Simulation summary

| Compound | Space group | System | Theory | Remark | Electron work function [eV] |
|---|---|---|---|---|---|
| cubic AlPdTiZn(110) | F-43m | 6.5 Å film | DFT (PBEsol) | - | 4.5 |
| tetragonal C3Ti2V(100) | I4/mmm | 7.5 Å film | MGGAC | - | 4.1 |
| rhombohedral BaGePd2(11-20) | R-3m | 8.7 Å film | hybrid DFT (HSE06) | - | 3.1 |
| orthorhombic LiO3Ru(001) | Pnma | 10.0 Å film | BEEF-vdW | - | 6.0 |
| orthorhombic Co2Fe2Mn(010) | Fmmm | 7.9 Å film | DFT (r2SCAN) | - | 4.6 |
| monoclinic Co2NbTe3 | P2_1/m | two-dimensional (2D) nanosheet, 2 layers | HSEsol | doubtful | 4.5 |
| monoclinic AgAuTe(001) | C2/m | 11.1 Å film | DFT (PBEsol) | - | 5.0 |
| V5Al3 | I4/mmm | (100) surface, 5.5 Å film | DFT (PBEsol) | - | 4.5 |
| HfPtSi2 | Pmn21 | (010) surface, 5.7 Å film | DFT (r2SCAN) | - | 4.6 |
| tetragonal Co2PdSc3(110) | P4/mmm | 8.9 Å film | DFT (PBEsol) | - | 3.9 |
| Nb2PdAl3 | P63/mmc | (10-10) surface, 13.5 Å film | mTASK | - | 3.6 |
| rhombohedral In2LaMgPd4(11-20) | R-3m | 11.3 Å film | DFT (PBEsol) | - | 4.0 |